spinel ZnV₂O₄, (100) face by RPBE → E_ads(O) from RPBE -0.63 eV, E_ads(Cl) from RPBE -1.92 eV, oxygen adsorption energy minus chlorine adsorption energy calculated with the RPBE functional 1.29 eV
CeAu2Al2 (space group P4/nmm), (112) surface by RPBE → E_ads(O) from RPBE -2.122 eV
trigonal Ti₃VGa₂N₂ (space group P3m1), (10-10) face by RPBE → E_ads(O) from RPBE -1.751 eV
orthorhombic Cu₂GeSe₃ (space group Imm2), (010) face by RPBE → E_ads(O) from RPBE 2.19 eV, RPBE-calculated adsorption energy E_ads for OH 1.20 eV, RPBE adsorption energy of O relative to that of OH 0.99 eV
monoclinic Ti₄N₃ (space group C2/m), (31-1) face, slab: large by RPBE → E_ads(O) from RPBE -2.288 eV
trigonal MnFe₅Ge₃ (space group P-31m), (0001) face by RPBE → E_ads(O) from RPBE 0.463 eV
orthorhombic YPtGe (space group Pnma), (101) face by RPBE → E_ads(O) from RPBE -1.097 eV
TaGa3 (space group I4/mmm), (112) surface, slab: large by RPBE → E_ads(O) from RPBE -0.931 eV
orthorhombic Hf₃S (space group Cmcm), (010) face by RPBE → E_ads(O) from RPBE -3.34 eV
MnPd2Cu5 (space group Pbam), (201) surface by RPBE → E_ads(O) from RPBE 0.193 eV, RPBE-calculated adsorption energy E_ads for OOH 3.32 eV, RPBE adsorption energy of O relative to that of OOH -3.13 eV
Fe4AlSi3 (space group P4/mmm) by RPBE → E_ads(O) from RPBE -0.54 eV
tetragonal Cu₂SeBr (space group I-42d), (100) face by RPBE (remark: relaxed again to a c axis 9% longer than its try's) → E_ads(O) from RPBE 2.03 eV, RPBE-calculated adsorption energy E_ads for CO -0.35 eV, RPBE adsorption energy of O relative to that of CO 2.38 eV
orthorhombic Fe₃Pt₄Al (space group Pmmm), (112) face by RPBE → E_ads(O) from RPBE 0.008 eV
tetragonal ScIn₂Sn (space group P4/mmm), (111) face by RPBE → E_ads(O) from RPBE -0.57 eV, RPBE-calculated adsorption energy E_ads for CO -0.82 eV, RPBE adsorption energy of O relative to that of CO 0.25 eV
trigonal Pt₂Sb₃Te (space group P-3m1), (0001) face, slab: large by RPBE → E_ads(O) from RPBE 1.47 eV
hexagonal Ti₂Fe₃Ir (space group P6₃/mmc), (10-10) face, slab: large by RPBE → E_ads(O) from RPBE -2.559 eV
tetragonal NpNi₄As₂ (space group P4₂/mnm), (211) face by RPBE → E_ads(O) from RPBE -0.964 eV, RPBE-calculated adsorption energy E_ads for OOH 2.45 eV, RPBE adsorption energy of O relative to that of OOH -3.41 eV
tetragonal GdNi₂Sn₂ (space group P4/nmm), (112) face by RPBE → E_ads(O) from RPBE -1.025 eV, RPBE-calculated adsorption energy E_ads for OOH 2.45 eV, RPBE adsorption energy of O relative to that of OOH -3.48 eV
monoclinic La₂SnTe (space group C2/c) by RPBE (remark: −1.15 eV on another face) → E_ads(O) from RPBE -0.91 eV
cubic MgSc₆S₈ (space group Fm-3m), (100) face by RPBE → E_ads(O) from RPBE -0.51 eV, RPBE-calculated adsorption energy E_ads for CO -0.44 eV, RPBE adsorption energy of O relative to that of CO -0.07 eV
monoclinic Hf₂NbC₂ (space group C2/c), (10-1) face by RPBE → E_ads(O) from RPBE -2.893 eV
Pd5InSe (space group P4/mmm), (001) surface by RPBE → E_ads(O) from RPBE 1.867 eV, RPBE-calculated adsorption energy E_ads for OOH 4.21 eV, RPBE adsorption energy of O relative to that of OOH -2.34 eV
Cu3Au-type HfIr₃, (111) face by RPBE → E_ads(O) from RPBE -0.33 eV, E_ads(N) from RPBE -1.20 eV, nitrogen adsorption energy minus oxygen adsorption energy calculated with the RPBE functional -0.866 eV
hexagonal CaPtCu₄ (space group P-6m2), (10-10) face by RPBE → E_ads(O) from RPBE -0.862 eV, RPBE-calculated adsorption energy E_ads for OOH 3.81 eV, RPBE adsorption energy of O relative to that of OOH -4.68 eV